compound; symmetry; case; method; remark; result
amorphous multicomponent oxide with In, Ga and Zn cations in a mole ratio of 3:1:1; -; In atom (bonded to 7 O at 2.06 to 2.44 Å), pristine, quenched model 1; r²SCAN; "such values missed their lab check, which had only other elements; a learned potential made the glass"; "¹¹⁵In NMR quadrupolar coupling parameter C_Q -340 MHz; quadrupolar asymmetry parameter η_Q 0.25"
non-crystalline In-Zn oxide of metal composition In:Zn = 1:1; -; "O atom (bonded to 2 In and 1 Zn; 2.81 Å from the defect) at interstitial H (charge -1; as H on metal; nearest metals Zn at 1.7 Å, In at 1.9 Å, Zn at 2.5 Å, Zn at 3.2 Å and In at 3.3 Å)"; HSE06 on r2SCAN geometries; "such values missed their lab check; a learned potential made the glass; usually not the lowest form at this charge"; ¹⁷O QCC (C_Q) 5.05 MHz
gas-phase ligand-exchange reaction ZrF4 + AlCl3 → ZrClF3 + AlCl2F; -; -; PW6B95-D3(BJ)//ωB97X-D3(BJ); not checked against measurements; ΔH_rxn at 298 K -2.0 kJ/mol
nickel monoaluminide; No. 221; Mo diffusion by exchange with a vacancy, replacing aluminum, with an aluminum-site vacancy as its partner; optB86b-vdW on r2SCAN geometries; "not checked against measurements; activation energies built on it missed their lab check"; "3D migration barrier 2.15 eV; peak energy of the highest impurity–vacancy exchange step, measured from the most strongly bound impurity–vacancy pair 2.15 eV"
the intermediate in the aqueous oxidation of the Si-H bond of Si(SiH3)(PH2)(OH)-H (a cluster model of silicon with phosphorus) by HO2⁻; -; "3 further explicit waters, etchant at 1 mol/L, multistep oxidation; at this point: adduct"; B3LYP-D4/C-PCM; -; Si–H distance to the leaving group 1.494 Å
InGaZnO4 quenched into the amorphous state at 3 K ps⁻¹; -; O atom (bonded to 1 Ga and 2 Zn at 1.82 to 1.96 Å), pristine, quenched model 1; r2SCAN with semicore states; "such values missed their lab check; a learned potential made the glass"; ¹⁷O QCC (C_Q) -4.35 MHz
5-layer stack of BN in Ab Bc Ca Ab Bc stacking; -; stacking sequence read from the bottom up, capital letters denote anions; LDA; not checked against measurements; "V_2 − V_1 (mean electrostatic potential at each layer's atoms, layers numbered from the bottom) 163.4 mV; V_3 − V_2 (mean electrostatic potential at each layer's atoms, layers numbered from the bottom) 147.8 mV; V_4 − V_3 (mean electrostatic potential at each layer's atoms, layers numbered from the bottom) 147.8 mV; V_5 − V_4 (mean electrostatic potential at each layer's atoms, layers numbered from the bottom) 131.3 mV"
ion-pair production in the gas phase (e + SiH2Cl → SiH2⁺ + Cl⁻ + e); -; -; B2GP-PLYP-D3(BJ)//ωB97X-D3(BJ); not checked against measurements; minimum energy thermochemically required for the reaction at 0 K 9.11 eV
Ru(0001) (clean surface); -; Mo(C6H6)2 adsorbed, in-plane cell area 1.01 nm²; r2SCAN+rVV10; "crowded by its periodic images; the adsorbed molecule has a nearly broken bond"; "closest Mo···Ru contact, Mo of the molecule to Ru of the surface 2.49 Å; closest C···Ru contact, C of the molecule to Ru of the surface 2.18 Å; Δd_max(Mo–C)/d_0 upon adsorption 143 %; Bader net charge of the adsorbate -0.14 e"
gaseous MnF4⁻; -; quintet, anion of: manganese tetrafluoride; ωB97X-D3(BJ); -; "vibrational zero-point energy 0.216 eV; lowest harmonic vibrational wavenumber 85 cm⁻¹; harmonic wavenumber of the highest-frequency mode 639 cm⁻¹"
free pair of neutral oxygen and technetium atoms; -; lowest electronic state found, unrestricted calculation; scalar-relativistic r2SCAN; -; "spin-squared expectation value ⟨S²⟩ at 1 Å 0.75; spin-squared expectation value ⟨S²⟩ at 1.1 Å 0.75; spin-squared expectation value ⟨S²⟩ at 1.2 Å 0.75; spin-squared expectation value ⟨S²⟩ at 1.3 Å 0.75; spin-squared expectation value ⟨S²⟩ at 1.4 Å 0.76; spin-squared expectation value ⟨S²⟩ at 1.5 Å 8.76"
wurtzite AlN with Mg replacing Al at the 180° domain wall on (21-30); -; IDB* with kinks every 2½ cells, wall stepping by motion of these kinks, +2% biaxial strain perpendicular to the polar axis, charge state -1, one defect per 82 Å² of wall area; PBEsol on r2SCAN+rVV10 geometries; "not checked against measurements; uncorrected for its images' field, which can attract the wall"; "defect binding energy at the domain wall, where positive values favor binding 0.102 eV; absolute value of the defect energy difference between the two domains 0.000 eV"
gaseous HfCl3(OMe2); -; name: trichloro(dimethyl ether)hafnium; ωB97M-V//ωB97X-D3(BJ); not checked against measurements; adiabatic ionization energy 5.58 eV
H-terminated Si(100)-(2×1), one H per surface dimer atom; -; reaction Mo(CO)6 → Mo(CO)5* + CO, lateral cell area 1.18 nm², under 10 Pa of gas; transition-state theory on ωB97M-V//r2SCAN+rVV10; not checked against measurements; "E_a,des of the gaseous product at 250 °C (Arrhenius) 0.15 eV; log10 of the desorption rate constant of the gaseous product in s⁻¹ at 250 °C 12.5"
acid hydrolysis of the B–F bond in [B(OH)3–F]⁻ by H3O⁺ in aqueous solution; -; 3 additional explicit water molecules, 1 M etchant, dissociative pathway; DLPNO-CCSD(T)/CBS//B3LYP-D4 plus ωB97M-V/SMD solvation; this method missed its lab check; "relative Gibbs energy of the pre-reactive complex (25 °C, separated reactants as zero) -15.1 kJ/mol; Gibbs energy of the first transition state relative to the separated reactants (B-F breaks and H transfer, 25 °C) 31.9 kJ/mol; ΔG(intermediate) vs. separated reactants (bond broken, site left vacant, 25 °C) -13.4 kJ/mol; ΔG(TS2, B–O formation + H transfer) vs. separated reactants at 25 °C 26.0 kJ/mol; G_rel of the product complex (25 °C, reference: infinitely separated reactants) 11.9 kJ/mol"
C(CH3)(O)CHCHCHCH ring adsorbed on Pt(111); -; -; RPBE//rev-vdW-DF2; the same calculation in rev-vdW-DF2 missed its lab check; E_form (ref. CH4(g), H2O(g), H2(g)) 8.22 eV